Simulation summary

Q: What does PET-OMat-S (machine-learned potential) give for the CaIn₂Ge₂ (11-20) surface (space group #164) (4.4 Å thick film)?
A: The specific surface energy is 0.56 J m-2.

Task: estimate the GGA-PBEsol result for the UCoP₂ (100) surface (space group #129) (7.3 Å thick film).
Answer: specific surface energy 1.77 J m-2

Task: estimate the r²SCAN+SOC result for the alpha-LiBi (110) surface (16.5 Å thick film) (remark: doubtful: it includes the strain energy of another functional's geometry).
Answer: specific surface energy 0.31 J m-2

Task: estimate the HSE result for the CeTi₂O₆ (11-20) surface (space group #162) (10.1 Å thick film).
Answer: specific surface energy 0.97 J m-2

Task: estimate the PET-MAD-S 1.6+D3(BJ) (machine-learned potential) result for the In₃PAs₂ (100) surface (space group #119) (6.4 Å thick film).
Answer: specific surface energy 0.79 J m-2

Q: What does HSE give for the YMoN₃ (010) surface (space group #11) (7.3 Å thick film)?
A: The specific surface energy is 1.16 J m-2.

Q: What does HSE give for the BaPt₂InSn (010) surface (space group #11) (7.0 Å thick film) (remark: doubtful: it includes the strain energy of another functional's geometry)?
A: The specific surface energy is 0.77 J m-2.

Q: What does SCAN+rVV10 give for the ScPd₆Sn₂ (10-10) surface (space group #189) (6.5 Å thick film) (remark: doubtful: it includes the strain energy of another functional's geometry)?
A: The specific surface energy is 1.40 J m-2.

Q: What does r²SCAN give for the Ru₅Ir₄ (100) surface (space group #139) (8.0 Å thick film)?
A: The specific surface energy is 3.20 J m-2.

Task: estimate the BEEF-vdW result for the Ir₂CuZn (110) surface (space group #99) (3.8 Å thick film) (remark: doubtful: it includes the strain energy of another functional's geometry).
Answer: specific surface energy 2.09 J m-2

Task: estimate the optB88-vdW result for the Sc₆Au₅Ga (010) surface (space group #65) (14.3 Å thick film) (remark: doubtful: it includes the strain energy of another functional's geometry).
Answer: specific surface energy 1.41 J m-2

Q: What does r²SCAN give for the Pt₄CuAl₃ (100) surface (space group #69) (5.9 Å thick film)?
A: The specific surface energy is 1.84 J m-2.